SnPtSe (space group P213, #198) | vdW-DF-cx (remark: doubtful: it includes the strain energy of another functional's geometry) | formation energy: -0.5 eV/atom
IrPd7Ge2Si6 (space group Pm) | DFT (PBE) | formation energy: -0.5 eV/atom
B1 beryllium sulfide | r2SCAN meta-GGA | formation energy: -0.6 eV/atom [experiment: BeS (zincblende, F-43m): formation enthalpy = -56 kcal/mol (298.15 K, solution calorimetry)]
TiMoMn2 (space group Fm-3m) | DFT (PBE) | formation energy: -0.2 eV/atom
Sc2InN3 (space group C2/m), C2/m order with 39% unlike pairs | DFT (PBEsol) | formation energy: -1.3 eV/atom
Li2VSe2 (space group P-4m2) | DFT (PBEsol) (remark: doubtful: it includes the strain energy of another functional's geometry) | formation energy: -0.8 eV/atom
ordered Ta1.5Nb1.5Ga2 (space group Amm2, #38) | MACE-MPA-0 (machine-learned potential) | formation energy: -0.3 eV/atom
AgCo (space group Cmmm, #65) | DFT (PBE) | formation energy: 0.5 eV/atom